Simulation summary

The Zr–B complex (Zr_Al–B_Al) in AlN (charge -1, Cs symmetry) was studied in DFT-r2SCAN, where its minimum B-N bond distance at the defect site equals 1.442 Å and its net integrated spin magnetization equals 2 μ_B.